karrooite (magnesium dititanate) was studied in rigid-ion Morse (force field), where its lowest zone-center optical phonon frequency (negative if imaginary) equals 103.0 cm-1.